Computed values

1. HfZrO4 (space group Pc), Ga on Hf's site, polar orthorhombic phase, Hf and Zr in alternate (001) planes, charge +1, spin 1, about C1 symmetry, nucleus: Zr with 7 O at 2.02 to 2.35 Å, 2.35 Å from the atom with the most spin: PBEsol on HSE06 geometries (remark: a lower, rearranged state exists; the isotropic part lacks core polarization) anisotropic component (A∥ − A_iso)/2 of the ⁹¹Zr hyperfine tensor 0.13 MHz